Computed values

At the DFT (r2SCAN) level, IrTeO$_{6}$ (R$\bar{3}$, No. 148) shows an incompressibility of 113 GPa.

At the r2SCAN+rVV10 level, FeGeS2 (Pmn21) shows a V/N of 20 A^3/atom.

According to DFT (r2SCAN), MgHf (P4/nmm, No. 129) (spin-unpolarized) has a V/N of 22 A^3/atom.

According to DFT (r2SCAN), Nb$_{4}$V$_{3}$Mn$_{11}$ (P$\bar{3}$m1, No. 164) has a density ρ of 7.42 g/cm^3, a cohesive energy per atom of 4.19 eV atom⁻¹ and an electronic DOS g(E$_{F}$) of 0.59 per eV per atom.

According to r2SCAN+rVV10, Cr$_{3}$BS$_{6}$ (R$\bar{3}$, No. 148) has a magnetic moment per atom of 0.0 μ_B/atom.

According to DFT (r2SCAN), LiIn$_{2}$Si$_{2}$N$_{5}$ (P2$_{1}$, No. 4) has a density ρ of 5.19 g/cm^3 and a cohesive energy per atom of 4.78 eV atom⁻¹.

At the DFT (r2SCAN) level, CoNi$_{3}$Pt$_{2}$ (P4/mmm, No. 123) shows a density ρ of 14.01 g/cm^3, a formation energy with respect to competing phases of 56 meV per atom, a cohesive energy per atom of 5.06 eV atom⁻¹ and an electronic DOS g(E$_{F}$) of 1.03 per eV per atom.

At the r2SCAN+rVV10 level, LaWO$_{5}$ (P2$_{1}$/c, No. 14) shows an E$_{f}$ of -2.8 eV atom⁻¹.